Sn6Ge3Si (space group R3m) was studied in MACE-MPA-0 (machine-learned potential), where its cell volume per atom equals 30.1 A^3/atom.

Within rev-vdW-DF2, ordered PbHf$_{0.5}$Ti$_{0.5}$O$_{3}$ (space group P4mm) is found to have a harmonic average of the effective mass of holes over crystal directions of 0.535 mₑ.

Within DFT (PBE), Zn2SeTe (space group R3m) is found to have a frequency of the lowest Γ-point optical mode (negative values denote imaginary frequencies) of 44.99 1/cm.

Within r2SCAN meta-GGA, ordered Ge$_{0.5}$Si$_{0.5}$O$_{2}$ (space group Pmn2$_{1}$) (+1.5% [001]/[100] shear strain) is found to have a harmonic average of the effective mass of holes over crystal directions of 1.288 mₑ, an energy relative to the unstrained structure of 1.167 meV per atom and a stress in shear of 2.921 GPa.